First-principles data

With HSE06@PBE, we obtain for SnZrSr2O6 [P4/mmm] a calculated bandgap of 5.45 eV.

Calculations on the In3N2As(100) surface [Imm2] (7.5 Å thick) with DFT-PBEsol yield a calculated minimum direct band gap of 0.778 eV.

With DFT-PBE, we obtain for the (110) surface of RuAl2 [I4/mmm] (13.4 Å film) a nearest-neighbor distance averaged over all atoms of 2.574 Å, a geometric slab thickness excluding atomic radii of 11.24 Å and a minimum interatomic distance of 2.525 Å.

Calculations on the alpha-titanium(0001) surface [P63/mmc] (9.2 Å thick) with DFT-PBEsol yield a nearest-neighbor distance averaged over all atoms of 2.706 Å, a geometric slab thickness excluding atomic radii of 6.661 Å and a minimum interatomic distance of 2.706 Å.

Calculations on As_S (next to 4 Cd) in Cd2MgS3 [I-4m2] (1-in-15 replacement) with PBEsol0 yield a calculated E_LUMO − E_HOMO of 1.415 eV, a total spin magnetic moment of the cell of 1 μB and a maximum local spin moment of 0.267 μB.

Calculations on YGe2TaO8 [I-4m2] with DFT-PBE yield a volume of 12.2 Å³ per atom.

Calculations on Cu_Li in NbLi3S4 [P-43m] (1-in-12 replacement) with DFT (r2SCAN) yield an a of 6.005 Å and an average distance from the dopant site to its 4 nearest neighbors of 2.351 Å.

Calculations on Pb_Sb (3-fold site) in Sb2S3 (antimony(III) sulfide) [C2/m] (1-in-12 replacement) with r2SCAN+D3(BJ) (remark: doubtful) yield a total spin magnetic moment of the cell of 0.498 μB and a maximum local spin moment of 0.042 μB.

With revPBE+D3(BJ), we obtain for InGaAlSbAs2 [C2] (remark: doubtful: it includes the strain energy of another functional's geometry) a heat of formation of -0.15 eV/atom.

Calculations on ZrHfSi2SeS [Imm2] with DFT-PBEsol yield a bulk modulus B_0 of 121 GPa.

With DFT-PBEsol, we obtain for a (0001) film of CrSn2 (about 10 Å thick, with W for the outermost Cr) a nearest-neighbor distance averaged over all atoms of 2.774 Å, a distance between the outermost atomic planes of 7.779 Å and a separation between a replacement atom and the closest atom in the rest of the thin film of 2.681 Å.

With DFT-PBEsol, we obtain for CoMnP [Pnma] a heat of formation of -0.72 eV/atom.

With revPBE+D3(BJ), we obtain for Bi_Zn in ZnSiN2 (zinc silicon nitride) [R3m] (1-in-7 replacement) (remark: doubtful: it includes the strain energy of another functional's geometry) an energy of substitution of 4.49 eV.

Calculations on a 2D sheet of Sc6Se3Te2S4 with DFT-PBE (remark: doubtful: it includes the strain energy of another functional's geometry) yield a mixing enthalpy ΔH_mix with respect to Sc2SeTe2 and Sc2SeS2 in the same 2D structure of 31.87 meV per atom.

With DFT-PBE, we obtain for Fe_V in AlV2O4 [I41/amd] (1-in-8 replacement) an a of 5.849 Å, a unit-cell edge length c of 8.310 Å, an average distance from the dopant site to its 6 nearest neighbors of 2.123 Å and a relative variation of the volume per atom of 0.132 %.

Calculations on Ti2N2S [Cmc21] with PBEsol+U yield a conduction-band effective mass of 0.89 mₑ.